First-principles data

Heusler AlHfNi2 by PBEsol -> thermal pressure coefficient at 300 K (PBEsol) 5.54 MPa/K
K2GeF6 [P-3m1] by r2SCAN+rVV10 -> crystal density 3.61 g/cm^3, formation energy with respect to competing phases -72 meV per atom, atomization energy per atom 4.30 eV atom⁻¹ [experiment: density 3.32 g/cm³]
AlY3 [P63/mmc] by PBE -> cell volume per atom 27.2 Å³ per atom
cubic AlF6K2Li [Fm-3m] by r2SCAN (remark: without LO-TO splitting) -> highest Γ-point phonon frequency 572 cm^-1
(100)-oriented CaPtSi surface [P213] by r2SCAN -> vacuum work function 3.60 eV
cubic double perovskite Ba2BiO6Y by HSE06 -> theoretical direct band gap 3.86 eV
AlBa2NbO6 [Fm-3m] by r2SCAN -> net spin moment 0.00 μB per atom
BrNTi [R-3m] by HSE06 -> theoretical direct band gap 2.34 eV